α-cristobalite SiO2(101) with 4.9 Q³ silanols/nm², C atom (in C7H20HfN3; bonded to 3 H and N; one of 3 alike) of the adsorbed product of the step O-Hf(NEtMe)3* + MeNH2 → O-Hf(NHMe)(NEtMe)2* + HNEtMe (earlier: Hf(NEtMe)4 binds at O-H and loses NEtMe as HNEtMe), coverage 0.61 × 10¹⁴ cm⁻²; r2SCAN ΔSCF on r2SCAN+rVV10 geometries (remark: not checked against measurements; the product may have lower forms); core-level C 1s binding-energy shift (relative to C bonded to 3 H and N in gaseous MeNH2) -0.77 eV; initial-state part of the C 1s shift (relative to C bonded to 3 H and N in gaseous MeNH2) 0.49 eV; final-state (screening) part of the C 1s shift (relative to C bonded to 3 H and N in gaseous MeNH2) -1.26 eV